Within r2SCAN+rVV10, LiAgMn₂TiSe₆ [P312, No. 149] (remark: doubtful: it includes the strain energy of another functional's geometry) is found to have a formation energy of -0.90 eV atom⁻¹. KNaSmNbO₅ [P4/nmm, No. 129] was studied in MACE-MPA-0 (machine-learned potential), where its formation energy equals -2.79 eV atom⁻¹. Zr₂PdAl [P4/mmm, No. 123] was studied in MACE-MPA-0 (machine-learned potential), where its formation energy equals -0.52 eV atom⁻¹. SrAuAs [P-6m2, No. 187] was studied in r2SCAN, where its formation energy equals -1.06 eV atom⁻¹. Np₂Rh₂In [P4/mbm, No. 127] was studied in r2SCAN (remark: doubtful: it includes the strain energy of another functional's geometry), where its formation energy equals -0.59 eV atom⁻¹. Within r2SCAN, Ta₃NbNi₄ [I4mm, No. 107] is found to have a formation energy of -0.21 eV atom⁻¹. Within MACE-MPA-0 (machine-learned potential), RbInBr₂ [C2/c, No. 15] (remark: doubtful: it relaxed to a cell whose proportions differ from the given one's by over 8%) is found to have a formation energy of -1.35 eV atom⁻¹. Within PBEsol, Sr₂PtIn₆ [P-3m1, No. 164] is found to have a formation energy of -0.45 eV atom⁻¹. Within PBEsol, CsKC₂ [Pnma, No. 62] is found to have a formation energy of 0.30 eV atom⁻¹. Within r2SCAN+D3(BJ), a 2D form of NbW₂MoS₈ [Pm, No. 6] (1 layer) is found to have a formation energy of -0.99 eV atom⁻¹. Within MACE-MPA-0 (machine-learned potential), ZrSc₇Si [Fmm2, No. 42] is found to have a formation energy of -0.12 eV atom⁻¹. Within r2SCAN+SOC, Mg₄Pd₅Bi₄ [R3m, No. 160] (remark: doubtful: it includes the strain energy of another functional's geometry) is found to have a formation energy of -0.45 eV atom⁻¹. Pd₃InSn [C2/m, No. 12] was studied in r2SCAN+rVV10, where its formation energy equals -0.50 eV atom⁻¹. Within HSE06, Cs₃RbTeSSe₄ [Cm, No. 8] is found to have a formation energy of -0.90 eV atom⁻¹. Within HSE06, Tl2ReCl2Br4 [C2/m] (remark: not the ground state) is found to have a formation energy of -0.86 eV atom⁻¹. Within r2SCAN, SrZn₁₁ [I4₁/amd, No. 141] is found to have a formation energy of -0.20 eV atom⁻¹. Within r2SCAN, BaZn₂Ga₅ [Immm, No. 71] is found to have a formation energy of -0.25 eV atom⁻¹. GePTe₃ [P2₁/m, No. 11] was studied in MS-B86bl (remark: doubtful: it includes the strain energy of another functional's geometry), where its formation energy equals 0.10 eV atom⁻¹. Zr3O2 [R-3c] was studied in BLYP (remark: doubtful: it includes the strain energy of another functional's geometry), where its formation energy equals -2.20 eV atom⁻¹. Within rev-vdW-DF2, a sheet of Hf3S2SeTe3 [R3] (1 layer) (remark: doubtful: it includes the strain energy of another functional's geometry) is found to have a formation energy of -1.11 eV atom⁻¹. Cu₉CoSb₂ [P-3m1, No. 164] was studied in PBEsol, where its formation energy equals 0.15 eV atom⁻¹. Within PET-MAD-S 1.6 (machine-learned potential), Ba2SrCaSe3S [P1] is found to have a formation energy of -2.38 eV atom⁻¹. BaTa₂O₆ [C2/m, No. 12] was studied in HSE06, where its formation energy equals -3.07 eV atom⁻¹. Ca₃Zn₂Cd₂ [Immm, No. 71] was studied in r2SCAN+D4 (remark: doubtful: it includes the strain energy of another functional's geometry), where its formation energy equals -0.27 eV atom⁻¹.